r²SCAN molecular dynamics predicts that one impact of a neutral 25 eV H atom on pristine Ru(0001) (incident along the normal, aimed at a point 0.1 Å from the highest Ru atom, on a line that passes 0.10 Å from Ru at the top and 1.48 Å from Ru 2.0 Å below the top, slab at 0 K) (remark: not checked against measurements; the pseudopotentials make the closest collision's repulsion too high; one trajectory, not a mean; leaves out the loss to the electrons, which may be larger) has a θ_out of reflected H w.r.t. the surface normal of 19 degrees and a H scattering angle on reflection (0 = undeflected) of 161 degrees.